Simulation summary

gas-phase ion-pair formation e⁻ + PtHMe(cod) → PtMe(cod)⁺ + H⁻ + e⁻, cod: 1,5-cyclooctadiene
functional: ωB97M-V//ωB97X-D3(BJ)
remark: not checked against measurements
minimum energy thermochemically required for the reaction at 0 K: 8.64 eV

NbF4⁺ channel of electron-impact ionization of gaseous Nb(CHMe2)F4, with loss of a neutral isopropyl radical and 2 e⁻ outgoing
functional: ωB97M-V//ωB97X-D3(BJ)
remark: not checked against measurements
minimum energy thermochemically required for the reaction at 0 K: 10.31 eV

gas-phase ion-pair formation e⁻ + InH(NMe2) → InH⁻ + NMe2⁺ (rearranged) + e⁻
functional: CCSD(T)//ωB97X-D3(BJ)
remark: not checked against measurements
minimum energy thermochemically required for the reaction at 0 K: 6.54 eV

the gas-phase ion-pair formation e⁻ + InCl2(SMe) → InCl2⁻ + SMe⁺ (rearranged) + e⁻
functional: ωB97M-V//ωB97X-D3(BJ)
remark: not checked against measurements
minimum energy thermochemically required for the reaction at 0 K: 7.35 eV

the gas-phase ion-pair formation e⁻ + ZnCpCl → ZnCl⁻ + Cp⁺ + e⁻
functional: CCSD(T)//ωB97X-D3(BJ)
remark: not checked against measurements
minimum energy thermochemically required for the reaction at 0 K: 9.48 eV

electron-impact dissociative ionization of gaseous SiCl3(hfac) to neutral SiCl3 and a rearranged hfac⁺ cation, with 2 electrons leaving, hfac: hexafluoroacetylacetonato
functional: r2SCAN-D4//ωB97X-D3(BJ)
remark: not checked against measurements
minimum energy thermochemically required for the reaction at 0 K: 13.98 eV

the gas-phase ion-pair formation e⁻ + GaMe2(iPr-amd) → GaMe2⁺ + iPr-amd⁻ + e⁻, iPr-amd: N,N'-diisopropylacetamidinato
functional: PBE0-D3(BJ)//ωB97X-D3(BJ)
remark: not checked against measurements
minimum energy thermochemically required for the reaction at 0 K: 8.30 eV

gas-phase ion-pair formation e⁻ + BMe2(dmae) → BMe2⁺ + dmae⁻ + e⁻, dmae: 2-dimethylaminoethoxo
functional: PBE0-D3(BJ)//ωB97X-D3(BJ)
remark: not checked against measurements
minimum energy thermochemically required for the reaction at 0 K: 10.11 eV